DFT results

At the DFT-r2SCAN level, MnPt5Sb (P4/mmm) shows a volume per atom of 16.9 Å3/atom.

According to r²SCAN+D3(BJ)-ATM, triclinic Rb4BeAsP (P1) has an electron effective mass of 0.30 m_0.

At the PET-OMat-S (machine-learned potential) level, tetragonal TbPdAl5 (P4/mmm) shows a G_Hill of 56.32 GPa, a Hill-averaged Young's modulus of 138.9 GPa, an elastic stiffness c11 of 174.4 GPa, an elastic stiffness c12 of 24.40 GPa, an elastic stiffness c13 of 54.02 GPa and an elastic stiffness c33 of 167.5 GPa.

At the DFT-r2SCAN level, cubic ReNiSn (P-43m) (at 5 GPa) (remark: doubtful) shows a density of states N(E) averaged over approximately EF ± 0.4 eV of 0.802 states/eV per atom, a degree of spin polarisation around EF of 12.43 % and a largest local magnetic moment (spin contribution) of 0.797 Bohr magnetons.

According to HISS+SOC, monoclinic RnF3 (P21/c) has a calculated energy band gap of 3.62 eV.

At the DFT-HSE06 level, Cs2Na2HfSe4 (C222) (on the lattice of Cs2Na2HfTe4) shows a calculated energy band gap of 3.16 eV.

At the MACE-MPA-0 (machine-learned potential) level, BaTaIrO6 (P312) shows a bulk modulus K of 83 GPa.

According to GW (G0W0@HSE06), Ruddlesden–Popper K3Cd2F7 has a threshold energy for strong absorption (10 per micrometer) of 9.478 eV, a reflectance at 589 nm of 2.373 %, an index of refraction n for 589 nm light of 1.364, an imaginary part of the refractive index at 589 nm of 0.000, an index of refraction n for 193 nm light of 1.422 and an imaginary part of the refractive index at 193 nm of 0.000.

At the DFT-r2SCAN level, tetragonal CuFeS2 (I-4) (+4.5% uniaxial strain along [001], other dimensions held) shows a largest local magnetic moment (spin contribution) of 3.341 Bohr magnetons. When unstrained CuFeS2 (chalcopyrite, I-42d) is measured, the ordered moment is 3.8 μB (for Fe).

At the DFT-r2SCAN level, orthorhombic Ba2PdS (Imma) shows an electron effective mass of 0.34 m_0.

At the DFT-HSE06 level, Hf3Cr2C2N3 (R3m) shows a magnetic moment of 0.52 Bohr magnetons per atom.

At the r²SCAN+rVV10 level, trigonal MoCoGaC (P-3m1) shows a volume per atom of 11.6 Å3/atom.

At the BLYP level, cubic NaTaO3 (Pm-3m) (remark: doubtful) shows an electron effective mass of 0.41 m_0.

At the DFT-PBEsol level, monoclinic Cu3I2ClBr6 (C2/m) shows a lowest optical phonon frequency at Γ (imaginary shown as negative) of -39.82 cm⁻¹.

According to r²SCAN+rVV10, La2Co2Ga (R-3m) has an E_form of -0.11 eV/atom.

According to DFT-r2SCAN, hexagonal U2Ni3Al (P63/mmc) (+2.4% uniaxial strain along [11-20], other dimensions held) has a calculated energy band gap of 0.00 eV.